DFT results

Task: estimate the r2SCAN result for an O atom (bonded to 2 In, 1 Ga and 1 Zn; 2.91 Å from the defect) at an O vacancy (charge 0; the missing O was bonded to 3 In; nearest metals In at 1.7 Å, In at 1.8 Å, In at 2.1 Å, Zn at 3.1 Å and In at 3.2 Å) in amorphous form of InGaZnO4 (remark: such values missed their lab check; a learned potential made the glass).
Answer: oxygen-17 quadrupolar coupling C_Q 1.95 MHz and asymmetry ηQ of the quadrupole coupling tensor 0.72

Task: estimate the RPBE ΔSCF on r2SCAN+rVV10 geometries result for a Hf atom (bonded to 12 C) of intact adsorbed HfCp2Me2 on Mo(110), with half a layer of O in threefold hollows (2×1) (coverage 0.89 per nm²) (remark: its lab check passed, but had no case like this; its calibration, in a metal, may not carry over; at best metastable, as a reacted form is lower; less sure for a transition metal in a compound).
Answer: hafnium 4f7/2 electron binding energy below the Fermi level after calibration against a single experimental peak 15.76 eV

Q: What does ωB97M-V/SMD//B3LYP-D4 with no outer waters give for [Hf(C2O4)(OH)4]²⁻ dissolved in water (distorted octahedral, singlet, ligand bound by 2 carboxyl O; ligand, in any protonation state: oxalate)?
A: The HOMO energy is -9.719 eV, the LUMO level (possibly a diffuse orbital) is 0.891 eV, the solvation free energy (continuum model) is -803.5 kJ/mol and the total dipole moment (COM origin) is 7.34 D.

Task: estimate the harmonic transition-state theory on r2SCAN+rVV10//rev-vdW-DF2 result for the reaction Ir(acac)3* → Ir(CH3C(O)CC(CH3)O)(acac)2* + H* on Ir(111) precovered with 15.5 Si per nm² (1.61 nm² cell, acac: acetylacetonate) (remark: the same calculation in rev-vdW-DF2 missed its lab check on clean surfaces' barriers).
Answer: lg(k_fwd/s⁻¹) at 200 °C 11.6, lg(k_fwd/s⁻¹) at 300 °C 11.4, lg(k_fwd/s⁻¹) at 400 °C 11.3 and log10 of the reactive sticking coefficient at 300 °C -1.3